Calculated properties

With DD-PBE0 on HSE06 geometries, we obtain for titanium at the hafnium position next to the oxygen vacancy in zircon-type HfSiO$_4$ (charge -1, spin 1/2, about Cs symmetry, nucleus: O with 1 Si at 1.64 Å, 1 Hf at 2.09 Å and 1 Ti at 2.21 Å, 2.21 Å from the atom with the most spin) an isotropic part of the ¹⁷O hyperfine tensor of 2.72 MHz, a ¹⁷O anisotropic hfi parameter (A∥ − a)/2 of -0.71 MHz and a net spin within the atom's Voronoi cell of 0.002 electrons.
With r2SCAN+rVV10 on r2SCAN geometries, we obtain for an Sr atom dissolved interstitially in amorphous HfO$_2$ (q = +2, cell-to-cell mean) (remark: not checked against measurements; a learned potential made the glass; a lower path may be missing; a saddle is unconfirmed; the glass settles at the lowest site, which raises the barrier) a migration energy barrier to a distance of 10 Å, referenced to the lowest site of 6.26 eV.